First-principles data

PET-OMat-S (machine-learned potential) gives GeNbCSn (space group Pmm2) (remark: doubtful: it relaxed to a cell whose proportions differ from the given one's by over 8%) a ΔEf of 0.50 eV/atom.